Within optB88-vdW//rev-vdW-DF2, the decomposition of CH3OH* to CH3O* + H* on the (321) surface of molybdenum precovered with ethylbenzene at 1.2 molecules per square nanometer (1.67 nm² cell, PhEt: ethylbenzene) (remark: the same calculation in rev-vdW-DF2 missed its lab check on clean surfaces' barriers; the clean surface's cell may differ in width) is found to have a transition-state destabilization relative to the clean surface, both energies referenced to the gas (positive = less stable) of 0.04 eV.
interstitial C in the Σ5 (210)[001] symmetric tilt GB of CaF2-structured NiSi2 (one solute per 1.30 nm² of boundary area) was studied in GGA-PBEsol (remark: not checked against measurements; may depend strongly on the coverage; the cut leaves faces that lie above the crystal's plain ones), where its Rice-Wang change in work of separation per solute atom, solute at its most stable site on either fracture surface (negative if embrittling) equals 0.17 eV.
Within HSE06 hybrid DFT, C on N's site next to Ca on Al's site in wurtzite AlN [P63mc] (in its lowest form at each charge) (remark: not checked against measurements) is found to have a ΔEf (q = -1, EF = E_VBM) at a hydrostatic volume change ΔV/V0 = -1.5% of 316 meV, a ΔEf (q = -1, EF = E_VBM) at a hydrostatic volume change ΔV/V0 = +1.5% of -312 meV, a formation enthalpy change of the defect in charge state -1 with -2% equibiaxial strain in the (001) plane, Fermi energy at the valence-band edge of 983 meV, a formation enthalpy change of the defect in charge state -1 with +2% equibiaxial strain in the (001) plane, Fermi energy at the valence-band edge of -1023 meV, a formation enthalpy change of the defect in charge state -1 with uniaxial loading along [100] to -1% strain, preferred orientation, Fermi energy at the valence-band edge of 179 meV and a formation enthalpy change of the defect in charge state -1 with uniaxial loading along [100] to +1% strain, preferred orientation, Fermi energy at the valence-band edge of -186 meV.
A magnesium atom occupying an aluminum lattice site adjacent to an interstitial hydrogen atom (Mg(Al)–H(i)) in alpha-Al2O3 [R-3c, #167] (spin magnetic moments of 1 and 0 μB in charge states +1 and 0, respectively, metastable in charge state +1) was studied in HSE06 hybrid DFT (remark: one charge is never the lowest (negative U)), where its (0/+) CTL above the VBM equals 0.31 eV and its (0/+) CTL below the CBM equals 7.81 eV.